Compound & System & Method & Remark & Result \\
\hline
polar orthorhombic (Pca21) Hf0.5Zr0.5O2 with Ce on 12.5% of the cation sites & (001) film, equibiaxial strain +2%, one SQS realization (Hf14Zr14Ce4O64), lowest unconstrained path found for polarization switching in 32 f.u. & HSE06 on r2SCAN+rVV10 geometries & not checked against measurements; the path passes a structure below both polar states & polarization switching barrier 4.0 meV per formula unit \\
layer-ordered wurtzite AlN with all dopants in every second basal plane (Mg on 12.5% and Zr on 12.5% of all cation sites) & unstressed, Al36Mg6Zr6N48 simulation cell, collective (uniform) polarization switching through a layered hexagonal intermediate structure & r2SCAN+rVV10 & not checked against measurements & polarization switching barrier 153.5 meV per formula unit; energy offset of the reversed-polarization state from the starting state, without dopant migration 0.0 meV per formula unit; P_s = ΔP/2 along the c axis 122.8 μC cm⁻² \\
Ca/Si co-substituted wurtzite AlN with cation-site fractions of 16.7% Ca and 16.7% Si & (0001) film, equibiaxial strain -3%, one SQS realization (Al32Ca8Si8N48), lowest unconstrained path found for polarization switching in 48 f.u. & DFT (LDA) & not checked against measurements & polarization switching barrier 69.5 meV per formula unit \\
HfO2 (polar orthorhombic Pca2₁) doped with La on 6.25% of the cation sublattice and charge-balanced by vacancies on 1.56% of O sites & film orientation (111), biaxial strain +3%, one Hf30La2O63 SQS, switching path: uniform, via Pbcm, oxygen through the cation planes & DFT (LDA) & not checked against measurements & polarization switching barrier 163.5 meV per formula unit; energy offset of the reversed-polarization state from the starting state, without dopant migration -3.2 meV per formula unit; P_s = ΔP/2 along the c axis 72.6 μC cm⁻² \\
polar orthorhombic (Pca21) Hf0.5Zr0.5O2 & (101) film at -1% biaxial strain, one quasi-random Hf16Zr16O64 cell, lowest unconstrained path found for polarization reversal in 32 formula units & DFT (LDA) & not checked against measurements & polarization switching barrier 51.7 meV per formula unit \\
Pca2₁ ZrO2 with Ca on 6.25% and Mo on 6.25% of the cation sites & cell relaxed to zero stress, single Zr28Ca2Mo2O64 SQS, lowest-energy polarization inversion path found with no imposed uniformity, 32 f.u. & r2SCAN+rVV10 & not checked against measurements; the path passes a structure below both polar states; its saddle is one of uniform reversal & polarization switching barrier 9.4 meV per formula unit \\
Ca/Zr co-substituted wurtzite GaN with cation-site fractions of 16.7% Ca and 16.7% Zr & (0001) film, equibiaxial strain 0%, one SQS realization (Ga32Ca8Zr8N48), lowest unconstrained path found for polarization switching in 48 f.u. & HSE06 on r2SCAN+rVV10 geometries & not checked against measurements & polarization switching barrier 59.2 meV per formula unit \\
wurtzite BeO alloyed with Mg at 4.17% of the cation sites & 0 GPa, one Be46Mg2O48 quasirandom supercell, spatially uniform +P to −P switching through P6_3/mmc & DFT (LDA) & not checked against measurements & polarization switching barrier 321.4 meV per formula unit; energy offset of the reversed-polarization state from the starting state, without dopant migration 0.0 meV per formula unit \\
Li/P co-substituted wurtzite GaN with cation-site fractions of 12.5% Li and 12.5% P & cell relaxed to zero stress, single Ga36Li6P6N48 SQS, lowest-energy polarization inversion path found with no imposed uniformity, 48 f.u. & HSE06 on r2SCAN+rVV10 geometries & not checked against measurements & polarization switching barrier 86.8 meV per formula unit \\
Li/B co-substituted wurtzite ZnO with cation-site fractions of 4.17% Li and 4.17% B & cell relaxed to zero stress, single Zn44Li2B2O48 SQS, lowest-energy polarization inversion path found with no imposed uniformity, 48 f.u. & DFT (LDA) & not checked against measurements & polarization switching barrier 62.0 meV per formula unit \\
ZrO2 (polar orthorhombic Pca2₁) doped with Nd on 6.25% of the cation sublattice and charge-balanced by vacancies on 1.56% of O sites & film orientation (001), biaxial strain 0%, one Zr30Nd2O63 SQS, switching path: uniform, via Pbcm, oxygen through the cation planes & DFT (LDA) & not checked against measurements & polarization switching barrier 128.5 meV per formula unit; energy offset of the reversed-polarization state from the starting state, without dopant migration 3.4 meV per formula unit; P_s = ΔP/2 along the c axis 66.1 μC cm⁻² \\
polar orthorhombic (Pca21) HfO2 with Mg on 6.25% of the cation sites and compensating vacancies on 3.12% of the O sites & (111) film at +2% biaxial strain, one quasi-random Hf30Mg2O62 cell, uniform polarization reversal through the tetragonal structure & DFT (LDA) & not checked against measurements; the tetragonal structure is distorted & polarization switching barrier 28.0 meV per formula unit; energy offset of the reversed-polarization state from the starting state, without dopant migration -3.3 meV per formula unit; P_s = ΔP/2 along the c axis 44.8 μC cm⁻² \\
polar orthorhombic (Pca21) ZrO2 with Sn on 6.25% of the cation sites & (111) film at +2% biaxial strain, one quasi-random Zr30Sn2O64 cell, lowest unconstrained path found for polarization reversal in 32 formula units & DFT-PBEsol & not checked against measurements; the saddle is unconfirmed & polarization switching barrier 19.1 meV per formula unit \\
Hf0.5Zr0.5O2 (polar orthorhombic Pca2₁) doped with Sr on 3.12% of the cation sublattice and charge-balanced by vacancies on 1.56% of O sites & (111) film, equibiaxial strain +3%, one SQS realization (Zr16Hf15SrO63), lowest unconstrained path found for polarization switching in 32 f.u. & DFT-PBEsol & not checked against measurements; the saddle is unconfirmed & polarization switching barrier 8.2 meV per formula unit \\
Be/Sn co-substituted wurtzite AlN with cation-site fractions of 25% Be and 25% Sn & cell relaxed to zero stress, single Al24Be12Sn12N48 SQS, lowest-energy polarization inversion path found with no imposed uniformity, 48 f.u. & r2SCAN+rVV10 & not checked against measurements & polarization switching barrier 73.5 meV per formula unit \\
HfO2 (polar orthorhombic Pca2₁) doped with Gd on 6.25% of the cation sublattice and charge-balanced by vacancies on 1.56% of O sites & (111) layer under equibiaxial strain of 0%, one Hf30Gd2O63 special quasi-random cell, domain-wall-free polarization reversal through the tetragonal phase & DFT-r2SCAN & not checked against measurements; the tetragonal structure is distorted & polarization switching barrier 58.1 meV per formula unit; energy offset of the reversed-polarization state from the starting state, without dopant migration 23.3 meV per formula unit; P_s = ΔP/2 along the c axis 47.3 μC cm⁻² \\
ZrO2 in the polar orthorhombic Pca2_1 structure with Mg replacing 3.12% of the cations and O vacancies on 1.56% (compensating) and 1.56% (uncompensated) of the O sites & cell relaxed to zero stress, single Zr31MgO62 SQS, lowest-energy polarization inversion path found with no imposed uniformity, 32 f.u. & HSE06 on r2SCAN+rVV10 geometries & not checked against measurements; may be too high; a path that begins at a vacancy wasn't tried & polarization switching barrier 34.6 meV per formula unit \\
polar orthorhombic (Pca21) HfO2 with Ti on 12.5% of the cation sites & film orientation (001), biaxial strain +2%, one Hf28Ti4O64 SQS, switching path: uniform, via Pbcm, oxygen through the cation planes & HSE06 on r2SCAN+rVV10 geometries & not checked against measurements & polarization switching barrier 197.9 meV per formula unit \\
ferroelectric orthorhombic ZrO2 (space group Pca21) with 1.56% of the anion sites occupied by Se & no applied stress, Zr32O63Se supercell, polarization reversed uniformly by way of the tetragonal phase & HSE06 on r2SCAN+rVV10 geometries & not checked against measurements; the tetragonal structure is distorted & polarization switching barrier 49.7 meV per formula unit \\
polar orthorhombic (Pca21) ZrO2 with Ce on 6.25% of the cation sites & (001) film at +2% biaxial strain, one quasi-random Zr30Ce2O64 cell, uniform polarization reversal with oxygen crossing the cation planes, through Pbcm & HSE06 on r2SCAN+rVV10 geometries & not checked against measurements & polarization switching barrier 181.2 meV per formula unit \\
Ca/Hf co-substituted wurtzite AlN with cation-site fractions of 8.33% Ca and 8.33% Hf & (0001) film, equibiaxial strain -2%, one SQS realization (Al40Ca4Hf4N48), lowest unconstrained path found for polarization switching in 48 f.u. & DFT-PBEsol & not checked against measurements & polarization switching barrier 77.1 meV per formula unit \\
Mg/Ta co-substituted wurtzite AlN with cation-site fractions of 25% Mg and 12.5% Ta & ε = -3% (biaxial), (0001) film, Al30Mg12Ta6N48 SQS supercell, collective wurtzite-to-wurtzite inversion via the layered-hexagonal geometry & DFT-r2SCAN & not checked against measurements & polarization switching barrier 460.8 meV per formula unit; energy offset of the reversed-polarization state from the starting state, without dopant migration -0.9 meV per formula unit; P_s = ΔP/2 along the c axis 138.0 μC cm⁻² \\